First-principles data

DFT (r2SCAN) predicts that WMo11 [Immm] has an interband contribution to ε2 at 3 eV of 25 and an interband contribution to ε2 at 5 eV of 22.
DFT (r2SCAN) predicts that MgAuIn2 [Cmcm] has an interband contribution to ε2 at 3 eV of 11 and an interband contribution to ε2 at 5 eV of 2.4.
DFT (r2SCAN) gives HfPdAgZn [F-43m] an interband contribution to ε2 at 0.5 eV of 84, an interband contribution to ε2 at 0.75 eV of 59, an interband contribution to ε2 at 1 eV of 32, an interband contribution to ε2 at 1.25 eV of 19, an interband contribution to ε2 at 1.5 eV of 13 and an interband contribution to ε2 at 2 eV of 6.4.
DFT (r2SCAN) gives Ca2AuZn4Ga3 [P-4m2] an interband contribution to ε2 at 0.5 eV of 85, an interband contribution to ε2 at 0.75 eV of 39, an interband contribution to ε2 at 1 eV of 29, an interband contribution to ε2 at 1.25 eV of 18, an interband contribution to ε2 at 1.5 eV of 14 and an interband contribution to ε2 at 2 eV of 15.